PBEsol run on Ca1 In1 Zn3 (space group Fmm2) finished: density of states within about 0.4 eV of the Fermi energy = 0.432 states/eV per atom
optPBE-vdW run on Cu8Se (space group I4/mmm), (100) surface, 7.8 Å film (remark: doubtful: the cells may differ in a second way, such as a distortion that only some of them made, so their differences needn't come from the stated change) finished: vacuum work function = 5.0 eV
PBEsol+DMFT run on RuIrCu (space group P4/nmm) finished: highest long-lived on-site d-electron moment in the paramagnetic (PM) phase = 0.083 μ_B, largest instantaneous d-shell magnetic moment = 1.588 μ_B, quasiparticle mass renormalization = 1.082
PET-MAD-S 1.6 (machine-learned potential) run on Nb1 Te4 Zr1 (space group P3̄m1), neutral v_Zr, vs. pure elements, 24 atoms/cell (remark: doubtful: it includes the strain energy of another functional's geometry) finished: E_form = 4.7 eV
SG4 run on Al3 Ti4 (space group P6₃/m) (remark: doubtful: it includes the strain energy of another functional's geometry) finished: formation enthalpy = -0.3 eV atom⁻¹
r2SCAN+D3(BJ) run on Ga1 N1, Au_Ga, site fraction 1/18 finished: net spin magnetisation per cell = 2 μ_B, maximum local spin moment = 0.494 μ_B
optB88-vdW run on Au1 N1 Sr2 (space group R3m), (112̄0) slab, t_film = 7.6 Å finished: electron affinity (EA) = 1.3 eV
r2SCAN+rVV10 run on β-Y₂Si₂O₇, Cr_Si, x_Cr = 10% finished: net spin magnetisation per cell = 2 μ_B, maximum local spin moment = 1.466 μ_B
HSE06 run on P1 Te1 Y2 (space group P6₃/mmc), (112̄0) slab, t_film = 8.1 Å finished: density of states within about 0.2 eV of the Fermi energy = 0.420 states/eV per atom
HSE06 run on Al2 Ga3 N2 P3 (space group Cm) finished: calculated band gap Eg = 0.9 eV
optB88-vdW run on In1 O4 W1 (space group Cmmm), neutral In_W, 24-atom host supercell (remark: doubtful: the average over energy may be far from the value at the Fermi level itself, and can even change the other way) finished: density of states within about 0.4 eV of the Fermi energy = 0.178 states/eV per atom
PBEsol run on Cd1 O6 Sr4 Zn1 (space group C2/m) finished: bulk elastic modulus = 96 GPa
PET-OMat-S (machine-learned potential) run on Fe1 Ge1 Ru1 Ti1 (space group F4̄3m), (110) slab, t_film = 8.3 Å finished: surface energy = 2.2 J/m²
r2SCAN+rVV10 run on Cs3MnF7 (space group P4/mbm), Sr substituting for Cs (10-fold site), 1 in 12 finished: net spin magnetisation per cell = 13 μ_B, maximum local spin moment = 3.015 μ_B
PBEsol run on Cl2 Cu1 F1 Rb1 (space group I4/mcm), (100) slab, t_film = 7.3 Å finished: surface energy = 0.2 J/m²
PBEsol run on Al1 In1 N2 (space group R3m), C_N (next to 1 Al and 3 In), site fraction 1/16 finished: ΔE_sub = 3.6 eV
HSE06 run on La1 Rh3 (space group C2/m), Ir_Rh (site 3 of 3), site fraction 1/27 finished: ΔE_sub = 0.0 eV
HSE06 run on C2 Hf1 N2 Ti3 (space group R3m), (112̄0) slab, t_film = 7.7 Å finished: calculated band gap Eg = 0.0 eV
HSE03 run on Co8 Mo1 Ni1 Ta2 (space group P3m1), neutral Ni_Co (next to 7 Co, 1 Mo, 1 Ni and 3 Ta), 36-atom host supercell finished: maximum local spin moment = 1.991 μ_B
HSE06 run on Y2HfGa2 (space group P4/mbm), (100) surface, 7.3 Å film finished: vacuum work function = 2.9 eV
PBEsol run on Cr1 Rh8 (space group I4/mmm), (100) slab, t_film = 8.0 Å finished: surface energy = 2.9 J/m²
HSE12s run on Ir2 Sb1 Sn1 Sr1 (space group P4/nmm), (100) slab, t_film = 6.6 Å finished: calculated band gap Eg = 0.0 eV
LDA run on Na1 O4 Ti2 (space group Fd3̄m), neutral v_Ti, vs. pure elements, 28 atoms/cell (remark: doubtful: it includes the strain energy of another functional's geometry) finished: E_form = 4.0 eV
PET-MAD-S 1.6 (machine-learned potential) run on Cd2 Mg1 S3 Te1 Zn1 (space group Pm) finished: shear sound speed (polycrystalline) = 2.004 km/s, θD from elastic constants = 228.3 K